Calculated properties

[r2SCAN meta-GGA] Co2PtNi2 (space group C2/m): E_form = -0.07 eV/atom
[r2SCAN meta-GGA] ordered Rb0.5K0.5LiSe (space group P4mm), (110) plane strained biaxially by -1.5% (remark: without LO-TO splitting): highest phonon wavenumber at q = 0 (without LO–TO splitting) = 370 1/cm
[HSE06 hybrid DFT] Ag4TiTe4 (space group I-42m): softest optical mode frequency at q = 0 (negative if unstable) = 31.60 1/cm
[MACE-MPA-0 (machine-learned potential)] BaNiSn2 (space group R-3m): elastic stiffness coefficient c44 = 32.99 GPa, Poisson's ratio (Hill) = 0.260, aggregate compressional wave velocity V_P = 3.486 km s⁻¹, polycrystalline transverse sound velocity = 1.985 km s⁻¹, Debye temperature from elastic constants = 218.8 K
[rVV10] PtSnTe3S (space group P3m1), +1% uniaxial strain along [11-20]: mean density of states in a window of roughly ±0.2 eV centred on E_F = 0.518 states/eV per atom, elastic strain energy = 0.346 meV atom⁻¹, uniaxial stress (+ tensile, − compressive) = 0.517 GPa
[GGA-PBEsol] HfSnO4 (space group I-4m2): volume per atom = 13.9 A^3/atom
[r2SCAN meta-GGA] LaW2Si2C (space group P4/mmm): electron-phonon resistivity at 300 K = 38.0 μΩ cm
[r2SCAN+rVV10] CuCrSe2 (space group R3m), under 5 GPa pressure: mean density of states in a window of roughly ±0.2 eV centred on E_F = 0.061 states/eV per atom, DOS spin polarization near E_F = 83.56 %, largest local spin magnetic moment μ_spin = 2.982 μ_B